First-principles data

With DFT (r2SCAN), we obtain for an O atom (bonded to 2 In and 1 Zn; 3.50 Å from the defect) at an O vacancy (charge +2; the missing O was bonded to 1 In, 1 Ga and 1 Zn; nearest metals Zn at 1.7 Å, In at 2.3 Å, Ga at 2.3 Å, Ga at 3.3 Å and Zn at 3.5 Å) in amorphous InGaZnO4 of low density (4.75 g/cm³) (remark: not checked against measurements; a learned potential made the glass; without the cell's charged background, about 0.2 eV higher per unit of positive charge; with the core hole its sign may differ) an initial-state contribution to the O 1s binding energy shift from the average over O atoms in the defect-free film of -0.07 eV and a ΔE_B(O 1s, initial state) with respect to the same site in the defect-free cell of 0.21 eV.